When Mn2F7 in P-1 is calculated with r²SCAN+U+rVV10, the max. atomic-sphere spin moment ms is 3.11 Bohr magnetons.
We ran DFT (r2SCAN) on BaTaS3 in Pnma and found that its real part of the relative permittivity at 633 nm is 5.2 and its absorptive part ε2 of the complex permittivity for 633 nm light is 1.1.